Computed values

single Hf adatom at an A step (with a square microfacet) of Al(111)
functional: RPBE
remark: the same calculation in r2SCAN+rVV10 missed its lab check on barriers; the adatom is metastable, as it's lower once it enters or rearranges the surface; it may sink or react before it hops
E_d on the upper terrace (hop mechanism): 0.044 eV
hop barrier for an adatom attached at the step's foot, moving along the step: 0.266 eV